First-principles data

Crystal	Space group	System	Functional	Remark	Result
α-Al2O3	No. 167	Ga_Al–Mg_Al pair, q = 0, S = 1/2, approximately C1 symmetry	HSE06 hybrid DFT	-	N↑ − N↓ summed over all Al atoms -0.01 electrons; N↑ − N↓ summed over all Ga atoms 0.00 electrons; N↑ − N↓ summed over all Mg atoms 0.00 electrons; N↑ − N↓ summed over all O atoms 1.02 electrons
InGaZnO4	P2/m	Al on Zn's site next to Li on Zn's site, Ga and Zn ordered in rows, charge +1, spin 1/2, about C1 symmetry	HSE06 hybrid DFT	-	N↑ − N↓ summed over all Al atoms 0.00 electrons; N↑ − N↓ summed over all Ga atoms -0.02 electrons; N↑ − N↓ summed over all In atoms 0.00 electrons; N↑ − N↓ summed over all Li atoms 0.00 electrons; N↑ − N↓ summed over all O atoms 1.02 electrons; N↑ − N↓ summed over all Zn atoms 0.00 electrons
w-AlN	-	Ca_Al–Va_N pair, q = +1, S = 1/2, approximate Cs symmetry	HSE06 hybrid DFT	-	N↑ − N↓ summed over all Al atoms 0.58 electrons; N↑ − N↓ summed over all Ca atoms 0.16 electrons; N↑ − N↓ summed over all N atoms 0.25 electrons
monoclinic ZrO2	-	Al_Zr–N_O pair, -1 charge state, spin-1/2, at the O site with 3 Zr neighbors at an average distance of 2.09 Å, near-C1 symmetry	PBEsol on HSE06 geometries	this charge is never the stable one	N↑ − N↓ summed over all Al atoms 0.00 electrons; N↑ − N↓ summed over all N atoms 0.81 electrons; N↑ − N↓ summed over all O atoms 0.19 electrons; N↑ − N↓ summed over all Zr atoms 0.00 electrons
HfZrO4	Pc	Al on Hf's site next to Si on Hf's site, polar orthorhombic phase, Hf and Zr in alternate (001) planes, charge 0, spin 1/2, about C1 symmetry	r2SCAN on HSE06 geometries	a lower, rearranged state exists	N↑ − N↓ summed over all Al atoms -0.01 electrons; N↑ − N↓ summed over all Hf atoms 0.00 electrons; N↑ − N↓ summed over all O atoms 1.02 electrons; N↑ − N↓ summed over all Si atoms 0.00 electrons; N↑ − N↓ summed over all Zr atoms -0.01 electrons
4H-SiC	-	Al_Si–Si_C pair, 4H, Q = 0, total spin S = 1/2, k-site C and k-site Si, approximate C_3v site symmetry	HSE06 hybrid DFT	-	N↑ − N↓ summed over all Al atoms 0.12 electrons; N↑ − N↓ summed over all C atoms 0.33 electrons; N↑ − N↓ summed over all Si atoms 0.55 electrons
cubic C	No. 227	Al_C–Be_C pair, q = 0, S = 1/2, approximate Cs symmetry	DD-PBE0 on HSE06 geometries	-	N↑ − N↓ summed over all Al atoms 0.05 electrons; N↑ − N↓ summed over all Be atoms 0.01 electrons; N↑ − N↓ summed over all C atoms 0.94 electrons
zircon-type HfSiO4	-	Al_Si–F_O pair, q = +1, S = 1/2, approximately C1 symmetry	r2SCAN on HSE06 geometries	-	N↑ − N↓ summed over all Al atoms -0.01 electrons; N↑ − N↓ summed over all F atoms 0.00 electrons; N↑ − N↓ summed over all Hf atoms -0.03 electrons; N↑ − N↓ summed over all O atoms 1.04 electrons; N↑ − N↓ summed over all Si atoms -0.01 electrons
orthorhombic HfO2	No. 29	Al_Hf–F_O pair, -1 charge state, spin-1/2, at the O site with 3 Hf neighbors at an average distance of 2.10 Å, near-C1 symmetry	r2SCAN on HSE06 geometries	this charge is never the stable one; the electron may be partly the host's own	N↑ − N↓ summed over all Al atoms 0.00 electrons; N↑ − N↓ summed over all F atoms 0.06 electrons; N↑ − N↓ summed over all Hf atoms 0.62 electrons; N↑ − N↓ summed over all O atoms 0.31 electrons
A-La2O3	-	Al_La–Ge_La pair, q = 0, S = 1/2, approximately C1 symmetry	HSE06 hybrid DFT	this charge is never the stable one	N↑ − N↓ summed over all Al atoms 0.01 electrons; N↑ − N↓ summed over all Ge atoms 0.51 electrons; N↑ − N↓ summed over all La atoms 0.03 electrons; N↑ − N↓ summed over all O atoms 0.45 electrons